Computed values

r2SCAN+D4 predicts that monoclinic AgAl2S3I [Cm] has a computed lowest direct bandgap of 2.453 eV.

DD-r2SCANH predicts that monoclinic ordered Cd0.5Zn0.5Se0.25Te0.75 [Cm] has a computed lowest direct bandgap of 1.730 eV.

DFT-HSE06 gives NaLi2BrI2 [I4/mmm] (at 1 GPa) a computed lowest direct bandgap of 5.244 eV.

r2SCANh predicts that rhombohedral ordered MgS0.2Se0.8 [R3m] has a computed lowest direct bandgap of 3.892 eV.

B1WC predicts that cubic magnesium oxide (MgO) [Fm-3m] (shear strain of +1.5% between the [001] and [110] directions) has a computed lowest direct bandgap of 6.215 eV. When unstrained MgO (rocksalt, Fm-3m) is measured, the band gap is 7.5 eV (approximate value).

B3LYP gives rhombohedral Pb2HfSnO6 [R3] a computed lowest direct bandgap of 4.948 eV.

GW (G0W0 from r2SCAN) gives hexagonal MgHg2Se3 [P63mc] (lattice fixed to that of MgCd2Se3) a computed lowest direct bandgap of 0.557 eV.

EV93 gives monoclinic Cd6SeS3Te2 [C2] (shear strain of +1.2% between the [100] and [010] directions) a computed lowest direct bandgap of 1.170 eV.

DD-PBE0 gives RbBiSTe [R3m] a computed lowest direct bandgap of 2.035 eV.

DFT-HSE06 predicts that monoclinic PbHg2S3 [Cc] (lattice fixed to that of CdHg2S3) (remark: doubtful: a control may not isolate what it is meant to, or may not be quite as described) has a computed lowest direct bandgap of 2.278 eV.

DD-RSH-CAM predicts that tetragonal Hf3SiO8 [I-42m] has a computed lowest direct bandgap of 7.784 eV.

HSEsol gives rhombohedral KAgF2 [R-3m] a computed lowest direct bandgap of 5.197 eV.

DFT-HSE06 gives hexagonal rubidium dichloroiodide (RbICl2) [P63/mmc] a computed lowest direct bandgap of 3.433 eV.

DFT-HSE06 predicts that trigonal HgAlTeBr [P3m1] has a computed lowest direct bandgap of 3.067 eV.

DFT-HSE06 predicts that rhombohedral ordered Sc0.25In0.25Al0.5N [R-3m] (under biaxial strain of -3.6% in the (0001) plane) has a computed lowest direct bandgap of 3.292 eV.

DFT-r2SCAN gives orthorhombic ordered Sc0.25In0.5Al0.25N [Amm2] a computed lowest direct bandgap of 1.688 eV.